Computed values

A sheet of ordered VCl1.5Br1.5 was studied in LDA+U (remark: doubtful: the cells may differ in a second way, such as a distortion that only some of them made, so their differences needn't come from the stated change), where its E_vac − E_F equals 6.3 eV.